Computed values

Formula, Space group, Theory, Result
Na2ZnSe2, P2_1/c, DFT-PBE, mean distance from the Se site to its first shell of neighbours 2.509 Å
MgHg4S5, I-4, DFT-r2SCAN, volume 25.4 Å³ per atom